{"formula": "Mg₂Cd₂CoCu₃", "sg": "P4mm, #99", "case": "1:1 superlattice", "xc": "r2SCAN meta-GGA", "bulk modulus [GPa]": 85}